{"compound": "zinc-blende GaAs", "space_group": "F-43m", "system": "Pd on Ga's site, charge 0, spin 3/2, about Td symmetry, nucleus: As with 4 Ga at 2.45 to 2.46 Å, 10.12 Å from the atom with the most spin, mean of 12 alike", "method": "DD-PBE0 on HSE06 geometries", "remark": "the ground state is unsure", "⁷⁵As NQCC [MHz]": 1.25, "atomic spin population (Voronoi partitioning) [electrons]": 0.009}
{"compound": "4H-silicon carbide", "space_group": "P6_3mc", "system": "As-Cl pair (As_Si–Cl_C), 4H polytype, charge -1, spin 1/2, on the hexagonal site of C and the hexagonal site of Si, about C1 symmetry, nucleus: As with 3 C at 1.91 Å and 3 Si at 2.52 to 2.53 Å, part of the defect, 4.18 Å from the atom with the most spin", "method": "DD-PBE0 on HSE06 geometries", "⁷⁵As NQCC [MHz]": -197, "atomic spin population (Voronoi partitioning) [electrons]": 0.000}
{"compound": "zinc-blende indium phosphide", "system": "As substitutional on In (As_In), charge +1, spin 1/2, about Td symmetry, nucleus: As with 4 P at 2.45 to 2.47 Å, part of the defect, 2.45 Å from the atom with the most spin", "method": "DFT-HSE06", "⁷⁵As NQCC [MHz]": 0.00, "atomic spin population (Voronoi partitioning) [electrons]": 0.046, "s contribution to the site's PAW-sphere spin magnetisation [electrons]": 0.126, "p-projected spin magnetization within the atom's PAW sphere [electrons]": -0.048, "d-projected spin magnetization within the atom's PAW sphere [electrons]": 0.001}
{"compound": "tetragonal germanium dioxide", "system": "As-vacancy pair (As_Ge–Vac_Ge), charge -2, spin 1/2, about C1 symmetry, nucleus: As with 6 O at 1.71 to 1.93 Å, part of the defect, 4.41 Å from the atom with the most spin", "method": "DD-PBE0 on HSE06 geometries", "⁷⁵As NQCC [MHz]": 78.3, "atomic spin population (Voronoi partitioning) [electrons]": 0.000}
{"compound": "wurtzite GaN", "space_group": "P63mc", "system": "As on N's site next to Fe on Ga's site, charge -1, spin 2, about C1 symmetry, nucleus: As with 3 Ga at 2.26 Å and 1 Fe at 2.31 Å, part of the defect, 2.31 Å from the atom with the most spin", "method": "DFT-HSE06", "⁷⁵As NQCC [MHz]": -38.3, "quadrupolar asymmetry parameter ηQ": 0.04, "atomic spin population (Voronoi partitioning) [electrons]": 0.053, "s contribution to the site's PAW-sphere spin magnetisation [electrons]": 0.012, "p-projected spin magnetization within the atom's PAW sphere [electrons]": 0.011, "d-projected spin magnetization within the atom's PAW sphere [electrons]": 0.004}